Calculated properties

Crystal	Symmetry	Functional	Result
Cu–0.07 at.% Zr alloy (200 nm grain size, Σ5(310) GBs)	-	our DFT code (PBE) with saddles	GB self-diffusion activation energy (solute-covered boundary) 1.35 eV; solute remaining in the grains 0.013 at%; seg. energy -1.63 eV; log₁₀ of the time to failure in hours 6.40
CsMgInF6	Imma	HSE06	calculated bandgap energy 6.93 eV
Mg–As pair in Ga30In6N36	-	VASP (PBE+U)	defect level (VBM = 0) 0.6954 eV; log₁₀ of the hole capture constant c_p -8.07 cm³/s; DLTS peak temperature T_m 343 K; radiative electron-capture coefficient C_n 0.465 10⁻¹³ cm³/s
H|Ge1Si1|H at −2.5% strain with 6×10¹² holes per cm²	-	our DFT code (LDA, rigid bands)	band gap change due to the Stark effect 53 meV